Simulation summary

| crystal | case | functional | remark | ²⁷Al principal hyperfine constant Aii (smallest in magnitude) [MHz] | intermediate-magnitude principal value of the ²⁷Al hyperfine tensor [MHz] | largest-magnitude principal value of the ²⁷Al hyperfine tensor [MHz] |
|---|---|---|---|---|---|---|
| corundum (Al2O3) | C–H complex (C_Al–H_i), charge -1, spin 1/2, about C1 symmetry, nucleus: Al with 6 O at 1.83 to 2.02 Å, 2.94 Å from the atom with the most spin | DFT-HSE06 | this charge is never the stable one; the isotropic part lacks core polarization | 6.44 | 6.66 | 9.69 |
| w-AlN | C–vacancy complex (C_N–V_N), charge +3, spin 1/2, about Cs symmetry, nucleus: Al with 2 N at 1.80 Å and 1 C at 1.89 Å, 1.89 Å from the atom with the most spin | DFT-HSE06 | the isotropic part lacks core polarization | -40.1 | -41.8 | -45.0 |